crystal	space group	case	method	remark	result
LaGaSe2	P21	-	PBE0	without LO-TO splitting	highest optical phonon frequency at Γ 232 cm-1
Cd4Se3Te	No. 25	-	r2SCAN	-	mean atomic volume 30.3 A^3/atom
Hg4STeSe2	Cm	-	r²SCAN+SOC	-	mean atomic volume 29.7 A^3/atom
GaInCu6	No. 187	-	PBEsol	-	near-Fermi-level density of states (DOS, window half-width ≈ 0.2 eV) 0.311 states/eV per atom
InHgBi2P2	Pm	-	HSE06	-	formation energy from the elements 0.14 eV atom⁻¹
B20 chromium monogermanide	-	-	LDA	doubtful	mean atomic volume 12.6 A^3/atom
NbOCl2Br	No. 12	-	HSE06+D3(BJ)	-	lowest zone-center optical phonon frequency (negative if imaginary) -164.0 cm-1
NiCoGe4	No. 166	external pressure of 2.5 GPa	PBEsol	without LO-TO splitting	highest optical phonon frequency at Γ 255 cm-1
CuCo3	No. 123	-	r²SCAN+SOC	-	near-Fermi-level density of states (DOS, window half-width ≈ 0.2 eV) 0.659 states/eV per atom; maximum atom-resolved spin moment 1.883 Bohr magnetons; maximum on-site orbital magnetic moment (absolute value) 0.074 Bohr magnetons
GaInNa2Te4	No. 121	-	vdW-DF2	without LO-TO splitting	highest optical phonon frequency at Γ 187 cm-1
AlGa3Sb4	No. 38	uniaxial [001] strain of -1.2%	LDA	without LO-TO splitting	highest optical phonon frequency at Γ 329 cm-1
Sb4Se4TeS	No. 10	(001)-plane biaxial strain: -1%	HSE06+D3(BJ)	-	mean atomic volume 25.5 A^3/atom